Task: estimate the r2SCAN+rVV10 result for the reaction O-InMe2* + H2O → O-InMe(OH)* + CH4 (co-reactant's ligand exchange; following O-H* + InMe3 → O-InMe2* + CH4; the grafted In is bonded to one O and one OH of the surface) on hydroxylated m-HfO<sub>2</sub>(-111) slab carrying 2.3 terminal OH and 2.3 bridging OH groups per square nanometre (1.31 nm² cell) (remark: this method missed its lab check on barriers; a higher saddle may lie on the way; a lower path may exist; the barrier may be largely the molecule's release from another site).
Answer: energy barrier relative to the adsorbed reactants 1.17 eV, energy of the activated complex with the isolated reactants taken as zero -0.25 eV and reverse barrier height measured from the adsorbed product state 1.73 eV

Q: What does rev-vdW-DF2 give for the band of the antisymmetric Si-C stretch of CH3 bonded to Si (mixed with the skeletal bend at Si bonded to two C, Cl and O; one mode per cell) at the reacting site after the step O-H* + SiMe3Cl → O-SiMe2Cl* + CH4 on amorphous SiO<sub>2</sub> slab bearing 4.1 OH per square nanometer of surface (1.5 nm² cell) (remark: not checked against measurements; one small patch, and a learned potential made the glass; the product may have lower forms)?
A: The I<sub>IR</sub> per cell (E ⊥ surface) is 3.3 km/mol.